Computed values

Q: What does r2SCAN give for V5Pd (space group Cmmm) (-2.25% uniaxial strain along [001], other dimensions held)?
A: The average distance from each atom to its closest neighbor is 2.478 Å, the minimum distance from V to its nearest neighbors is 2.438 Å and the maximum first-shell bond length around vanadium is 3.083 Å.

Task: estimate the r2SCAN result for KNaAsH (space group P3m1) (on the lattice of KNaPH).
Answer: average distance from each atom to its closest neighbor 2.222 Å and average distance from the As site to its first coordination shell 1.541 Å

Task: estimate the r2SCAN result for Sr2CuIn3 (space group Cm) (in the Sr2AuIn3 lattice).
Answer: average distance from each atom to its closest neighbor 3.002 Å and mean distance between the copper site and the 4 closest atoms 2.814 Å

Task: estimate the r2SCAN result for B4N3As (space group P3m1) (ε_biax = +2.4% in the (0001) plane, all other strains zero).
Answer: average distance from each atom to its closest neighbor 1.628 Å, minimum distance from As to its nearest neighbors 1.886 Å and maximum first-shell bond length around arsenic 2.086 Å

Q: What does r2SCAN give for Zn2AlBiO6 (space group R3) (ε_biax = -3% in the (11-20) plane, all other strains zero)?
A: The average distance from each atom to its closest neighbor is 1.923 Å and the minimum distance from Zn to its nearest neighbors is 1.960 Å.

Q: What does r2SCAN give for ordered In0.5Al0.5ScSb2 (space group R3m) (in the InGa2AlSb4 lattice)?
A: The average distance from each atom to its closest neighbor is 2.683 Å and the mean distance between the scandium site and the 4 closest atoms is 2.735 Å.

Task: estimate the r2SCAN result for TiTa2N (space group P4/nmm) (in the TiV2N lattice).
Answer: average distance from each atom to its closest neighbor 2.078 Å and average distance from the Ta site to its first coordination shell 2.712 Å

Task: estimate the r2SCAN result for Sc3Sb2 (space group R-3m) (in the Sc3Bi2 lattice).
Answer: average distance from each atom to its closest neighbor 2.924 Å and average distance from the Sb site to its first coordination shell 3.105 Å

Q: What does r2SCAN give for Hg6S5Se (space group P31m) (in the Cd6S5Se lattice)?
A: The average distance from each atom to its closest neighbor is 2.553 Å and the mean distance between the mercury site and the 4 closest atoms is 2.565 Å.

Task: estimate the HSE06 result for Rb2MgSiSe4 (space group I-42m) (in the Rb2MgSiS4 lattice).
Answer: average distance from each atom to its closest neighbor 2.547 Å and average distance from the Se site to its first coordination shell 2.282 Å

Q: What does HSE06 give for Ni2SiO4 (space group Fd-3m) (+1.6% biaxial strain in the (110) plane, other dimensions held)?
A: The average distance from each atom to its closest neighbor is 1.786 Å, the minimum distance from Si to its nearest neighbors is 1.666 Å and the maximum first-shell bond length around silicon is 1.667 Å.

Task: estimate the r2SCAN result for ZrHf2Ru (space group P4mm) (in the ZrTa2Ru lattice).
Answer: average distance from each atom to its closest neighbor 2.796 Å and mean distance between the hafnium site and the 14 closest atoms 3.070 Å

Q: What does r2SCAN give for Mo2AlC (space group R-3m) (on the lattice of Ti2AlC)?
A: The average distance from each atom to its closest neighbor is 2.306 Å and the mean distance between the molybdenum site and the 3 closest atoms is 2.114 Å.

Q: What does r2SCAN give for BaSrBi2S5 (space group Cm) (sheared by +1.2% between the [100] and [010] axes)?
A: The average distance from each atom to its closest neighbor is 2.816 Å, the minimum distance from Sr to its nearest neighbors is 2.989 Å and the maximum first-shell bond length around strontium is 3.294 Å.

Task: estimate the HSE06 result for SrPbMgO2ICl (space group Cm) (on the lattice of SrPbCdO2ICl).
Answer: average distance from each atom to its closest neighbor 2.368 Å and mean distance between the magnesium site and the 2 closest atoms 1.953 Å

Task: estimate the HSE06 result for B2NP (space group R3m) (ε_biax = +4.5% in the (10-10) plane, all other strains zero).
Answer: average distance from each atom to its closest neighbor 1.706 Å, minimum distance from B to its nearest neighbors 1.626 Å and maximum first-shell bond length around boron 2.059 Å